{"compound": "amorphous InGaZnO4 (cooled at 3 K/ps)", "system": "Ga atom (bonded to 4 O at 1.85 to 1.89 Å) (the lower in coupling of 2 such), defect-free, quenched sample 5", "method": "r²SCAN", "remark": "such values missed their lab check; a learned potential made the glass", "NQCC C_Q for Ga-71 [MHz]": -9.9, "asymmetry η_Q of the quadrupole coupling tensor": 0.63}
{"compound": "amorphous Ga2O3 (a-Ga2O3)", "system": "Ga atom (bonded to 4 O; 2.79 Å from the defect) at an O vacancy holding two H (charge 0; as two H on metals; the missing O was bonded to 3 Ga; nearest metals Ga at 1.8 Å, Ga at 1.8 Å, Ga at 2.5 Å, Ga at 3.1 Å and Ga at 3.5 Å)", "method": "r²SCAN", "remark": "such values missed their lab check; a learned potential made the glass", "NQCC C_Q for Ga-71 [MHz]": -19.6, "asymmetry η_Q of the quadrupole coupling tensor": 0.25}
{"compound": "amorphous In-Ga-Zn oxide (In:Ga:Zn = 1:3:2)", "system": "Ga atom (bonded to 4 O; 3.85 Å from the defect) at an O vacancy holding two H (charge +2; as one H on metal and a hydroxyl; the missing O was bonded to 1 Ga and 3 Zn; nearest metals Ga at 1.7 Å, Zn at 2.1 Å, Zn at 2.2 Å, Zn at 2.7 Å and Ga at 3.0 Å)", "method": "HSE06 on r2SCAN geometries", "remark": "such values missed their lab check; a learned potential made the glass; includes a lasting rearrangement of the glass", "NQCC C_Q for Ga-71 [MHz]": -16.0}
{"compound": "In-Ga-Zn oxide (amorphous, 2:2:1 metal atomic ratio)", "system": "Ga atom (bonded to 5 O at 1.82 to 2.07 Å), sample 7, generated by quenching, no defect introduced", "method": "r2SCAN with semicore states", "remark": "such values missed their lab check; a learned potential made the glass", "NQCC C_Q for Ga-71 [MHz]": -17.7}
{"compound": "In-Ga-Zn oxide (amorphous, 2:3:1 metal atomic ratio)", "system": "Ga atom (bonded to 4 O at 1.83 to 1.86 Å), sample 2, generated by quenching, no defect introduced", "method": "LAK on r2SCAN geometries", "remark": "such values missed their lab check; a learned potential made the glass; the sign means little, as η is near 1", "NQCC C_Q for Ga-71 [MHz]": 10.2}